{"formula": "gaseous NiCp2", "case": "name: bis(cyclopentadienyl)nickel", "xc": "ωB97M-V//ωB97X-D3(BJ)", "Ni 3d weight in the excess-electron MO of the rearranged anion [%]": 71, "C 2p weight in the excess-electron MO of the rearranged anion [%]": 20, "Ni 4s weight in the excess-electron MO of the rearranged anion [%]": 8, "RMS orbital radius r_rms of the additional electron in the rearranged negative ion [angstrom]": 1.6}